double perovskite AgBa2O6I by PBEsol (remark: doubtful) => polycrystalline longitudinal sound velocity 4.692 km s⁻¹, aggregate shear-wave velocity VS 2.247 km s⁻¹, elastic Debye temperature θD 305.6 K
cubic Ag2O [Pn-3m, #224] by PBE (remark: doubtful) => polycrystalline longitudinal sound velocity 3.292 km s⁻¹, aggregate shear-wave velocity VS 0.393 km s⁻¹, elastic Debye temperature θD 50.32 K; vs experimental value: Debye temperature 90 K
CdS [F-43m, #216], same cell size and shape as CdSe by Stillinger-Weber (force field) => polycrystalline longitudinal sound velocity 4.623 km s⁻¹, aggregate shear-wave velocity VS 2.883 km s⁻¹, elastic Debye temperature θD 312.7 K; vs experimental value: unstrained CdS (hexagonal, P63mc): Debye temperature 215 K; unstrained CdS (hexagonal, point group 6mm, P63mc): transverse speed of sound 1800 m/s (single crystal, shear mode); unstrained CdS (wurtzite, P63mc): longitudinal speed of sound 4.24 km/s
CdO [Fm-3m, #225] by PBE (remark: doubtful) => polycrystalline longitudinal sound velocity 4.894 km s⁻¹, aggregate shear-wave velocity VS 2.402 km s⁻¹, elastic Debye temperature θD 335.9 K; vs experimental value: Debye temperature 255 K (NaCl structure, diffraction, neutral-atom scattering factors, X-ray Debye-Waller factors)
L12 Zn3Ti, same cell size and shape as TiPd3 by SevenNet-l3i5 (machine-learned potential) => polycrystalline longitudinal sound velocity 4.693 km s⁻¹, aggregate shear-wave velocity VS 2.320 km s⁻¹, elastic Debye temperature θD 313.2 K
W3Nb [Fm-3m, #225] by SevenNet-l3i5 (machine-learned potential) => polycrystalline longitudinal sound velocity 5.017 km s⁻¹, aggregate shear-wave velocity VS 2.132 km s⁻¹, elastic Debye temperature θD 280.8 K
Al4ZnMgO8 [F-43m, #216] by SevenNet-0 (machine-learned potential) => polycrystalline longitudinal sound velocity 8.693 km s⁻¹, aggregate shear-wave velocity VS 4.734 km s⁻¹, elastic Debye temperature θD 736.0 K
InSe [P63/mmc, #194] by vdW-DF-cx => polycrystalline longitudinal sound velocity 3.684 km s⁻¹, aggregate shear-wave velocity VS 1.992 km s⁻¹, elastic Debye temperature θD 224.0 K; vs experimental value: InSe (hexagonal): Debye temperature 190 K
Heusler AlRu2Ta [Fm-3m, #225] by PET-OMat-S (machine-learned potential) => polycrystalline longitudinal sound velocity 5.853 km s⁻¹, aggregate shear-wave velocity VS 3.248 km s⁻¹, elastic Debye temperature θD 438.9 K
AlV6As [Pm-3, #200] by SevenNet-l3i5 (machine-learned potential) => polycrystalline longitudinal sound velocity 6.028 km s⁻¹, aggregate shear-wave velocity VS 2.719 km s⁻¹, elastic Debye temperature θD 381.6 K
ZrCrN2 [P4/mmm, #123] by PBE => polycrystalline longitudinal sound velocity 8.044 km s⁻¹, aggregate shear-wave velocity VS 4.747 km s⁻¹, elastic Debye temperature θD 706.3 K
SnPt3 [Pm-3m, #221], same cell size and shape as Ti3Sn by PET-MAD-S 1.6 (machine-learned potential) => polycrystalline longitudinal sound velocity 3.361 km s⁻¹, aggregate shear-wave velocity VS 1.511 km s⁻¹, elastic Debye temperature θD 193.7 K
TiSiO4 [I-4, #82] by rigid-ion Morse (force field) => polycrystalline longitudinal sound velocity 8.934 km s⁻¹, aggregate shear-wave velocity VS 4.217 km s⁻¹, elastic Debye temperature θD 520.3 K
C15 Zn2Hf by PET-OMat-S (machine-learned potential) => polycrystalline longitudinal sound velocity 4.361 km s⁻¹, aggregate shear-wave velocity VS 2.506 km s⁻¹, elastic Debye temperature θD 325.3 K; vs experimental value: Debye temperature 289 K (cubic Laves, MgCu2 type, calorimetric, low-temperature heat capacity)
cubic TiS2 by LDA => polycrystalline longitudinal sound velocity 5.593 km s⁻¹, aggregate shear-wave velocity VS 3.153 km s⁻¹, elastic Debye temperature θD 399.0 K; vs experimental value: TiS2 (P-3m1): Debye temperature 234 K (calorimetric, from T^3 term below 7 K, low-temperature heat capacity)
Pb2V2O7 [Fd-3m] by PET-MAD-S 1.6 (machine-learned potential) => polycrystalline longitudinal sound velocity 5.380 km s⁻¹, aggregate shear-wave velocity VS 2.747 km s⁻¹, elastic Debye temperature θD 397.8 K